When orthorhombic Ba5Ti3O11 (No. 44) is calculated with r2SCAN meta-GGA, the total magnetic moment per atom is 0.00 Bohr magnetons per atom.

We ran r2SCAN meta-GGA on monoclinic Li3AuC4 (No. 12) and found that its total magnetic moment per atom is 0.00 Bohr magnetons per atom.

When CN2S2Cl2 (Pbca) is calculated with r²SCAN+D4, the total magnetic moment per atom is 0.00 Bohr magnetons per atom.

When Ba2NbO3N (Cmcm) is calculated with r2SCAN meta-GGA, the total magnetic moment per atom is 0.00 Bohr magnetons per atom.

When tetragonal NiRhAs (No. 129) is calculated with r²SCAN+rVV10, the total magnetic moment per atom is 0.00 Bohr magnetons per atom.

We ran r2SCAN meta-GGA on tetragonal BaSrHf2O6 (No. 121) and found that its total magnetic moment per atom is 0.00 Bohr magnetons per atom.

We ran r2SCAN meta-GGA on monoclinic CdAu(CN)3 (No. 11) and found that its total magnetic moment per atom is 0.00 Bohr magnetons per atom.

When Sr5Ni2O4Cl6 (I4/mmm) is calculated with r2SCAN meta-GGA, the total magnetic moment per atom is 0.00 Bohr magnetons per atom.

When trigonal BiBO2F2 (No. 152) is calculated with DFT (PBE), the total magnetic moment per atom is 0.00 Bohr magnetons per atom.

When monoclinic Na2Ir3CuB4 (No. 5) is calculated with DFT (PBE), the total magnetic moment per atom is 0.00 Bohr magnetons per atom.

When triclinic SrPbFeOsO6 (No. 1) is calculated with r2SCAN meta-GGA, the total magnetic moment per atom is 0.00 Bohr magnetons per atom.

We ran r²SCAN+rVV10 on tetragonal KLiZnSe2 (No. 119) and found that its total magnetic moment per atom is 0.00 Bohr magnetons per atom.